{"formula": "oxygen interstitial in an ruthenium(0001)/amorphous Al₂O₃/ruthenium(0001) stack", "case": "at a depth of 3.5 Å into the electrode from interface 1, 10.5×10¹³ cm⁻²", "xc": "r²SCAN", "remark": "one site in one model", "nearest-neighbour distance of the O atom (O–Ru) [Å]": 1.9, "Bader effective charge of the O atom (negative = electrons gained) [e]": -0.98}
{"formula": "oxygen interstitial in an ruthenium(0001)/amorphous HfO₂/ruthenium(0001) stack", "case": "at a depth of 3.5 Å into the electrode from interface 1, 10.5×10¹³ cm⁻²", "xc": "r²SCAN", "remark": "one site in one model", "nearest-neighbour distance of the O atom (O–Ru) [Å]": 1.9, "Bader effective charge of the O atom (negative = electrons gained) [e]": -0.98}